formula, space group, case, functional, remark, result, lab value
trigonal Al₃NPAs, "P3m1, #156", -, DFT-LDA, -, heat of formation -0.6 eV atom⁻¹, -
trigonal K₃Cl₂Br, "P3̄m1, #164", "+2% biaxial strain parallel to (0001), zero out-of-plane strain", CHGNet 0.3.0 (machine-learned potential), without LO-TO splitting, highest phonon wavenumber at q = 0 (without LO–TO splitting) 101 cm-1, -
orthorhombic CdHgS₂, "Pmn2₁, #31", -, Stillinger-Weber (force field), -, bulk modulus B 65 GPa, -
fluorite-type Al₂Cu, "Fm3̄m, #225", -, GGA-PBE, -, lowest ω_opt(Γ) (< 0 if imaginary) 255.1 cm-1, -
tetragonal ScGa₂AlN₄, "P4̄2m, #111", P = 16 GPa, HSE, -, theoretical energy gap 4.4 eV, -
tetragonal Ag₂AlGaTe₄, "I4̄, #82", -, r²SCAN, -, lattice parameter a 6.363 Å; unit-cell parameter c 12.11 Å; mass per unit volume 5.571 g/cm³; mean NN distance 2.674 Å, -
Sb₄Se₃Te₃, -, "two-dimensional crystal, under an in-plane biaxial strain of +3%", r²SCAN, doubtful, electron affinity χ 4.6 eV, -
tetragonal Hg₂GaAlS₄, "I4̄, #82", -, GGA-PBE, -, mass per unit volume 5.195 g/cm³; mean NN distance 2.440 Å; lattice parameter a 6.372 Å; unit-cell parameter c 9.858 Å; average distance from the Hg site to its 4 nearest neighbors 2.883 Å, -
trigonal TaWMoN₃, "P3m1, #156", -1% isotropic strain within the (0001) plane, r²SCAN, -, N(E) within ~0.2 eV of EF 0.486 states/eV per atom, -
monoclinic In₃AlGaN₂P₃, "Cm, #8", -, GGA-PBE, -, mass per unit volume 4.814 g/cm³; mean NN distance 2.181 Å; lattice parameter a 19.83 Å; unit-cell edge length b 3.805 Å; unit-cell parameter c 5.328 Å; conventional unit-cell parameter β 105.2 degrees, -
orthorhombic Si₇C₆Ge, "Imm2, #44", uniaxial [001] strain of +1.6%, GGA-PBE, -, theoretical energy gap 0.0 eV, -
monoclinic Pb₃SnO₄, "Pm, #6", +1% isotropic strain within the (001) plane, rev-vdW-DF2, -, lattice parameter a 5.629 Å; unit-cell edge length b 4.722 Å; unit-cell parameter c 5.885 Å; mass per unit volume 8.574 g/cm³; mean NN distance 2.215 Å; shortest O nearest-neighbour distance 2.105 Å, -
orthorhombic SnGeHf₂O₈, "Cmm2, #35", -, r²SCAN, -, CBM effective mass 0.42 m_0, -
trigonal LuInGa₂O₆, "P3̄m1, #164", -, HSE, -, theoretical smallest direct gap 3.867 eV, -
rhombohedral RbNaO₈Br₂, "R3m, #160", -, HSE06@PBE, -, theoretical smallest direct gap 4.371 eV, -
3R-molybdenum(IV) sulfide, -, -, GFN1-xTB (tight binding), doubtful: it relaxed to a cell whose proportions differ from the given one's by over 8%, arithmetic mean of the Voigt and Reuss shear moduli 26.11 GPa; isotropic Young's modulus in the Voigt–Reuss–Hill (VRH) scheme 67.25 GPa; single-crystal elastic constant C11 151.0 GPa; single-crystal elastic constant C12 44.15 GPa; single-crystal elastic constant C13 12.33 GPa, MoS2 (phase not stated): Young's modulus 270 GPa (2D material)